{"formula": "isolated slab with 6 metal-atom layers built from bulk P42/nmc HfO2 in the (101) orientation", "case": "indexed on a 3.6 × 3.6 × 5.2 Å cell, with 2 H2O taken up on each face, doped with 1 Si for Hf per 45 Å² cell, dopants in the outermost cation layer at the face with the lower vacuum level before doping", "xc": "r2SCAN+rVV10", "remark": "not checked against measurements; includes the doped film's leaving its phase; sensitive to the arrangement of H", "mean doping-induced bond-vector change in cation layer 1 from the face with the higher pre-doping vacuum level [Å]": 0.08, "mean doping-induced bond-vector change in cation layer 2 from the face with the higher pre-doping vacuum level [Å]": 0.19, "mean doping-induced bond-vector change in cation layer 3 from the face with the higher pre-doping vacuum level [Å]": 0.36, "mean doping-induced bond-vector change in cation layer 4 from the face with the higher pre-doping vacuum level [Å]": 0.46, "mean doping-induced bond-vector change in cation layer 5 from the face with the higher pre-doping vacuum level [Å]": 0.51, "mean doping-induced bond-vector change in cation layer 6 from the face with the higher pre-doping vacuum level [Å]": 0.71}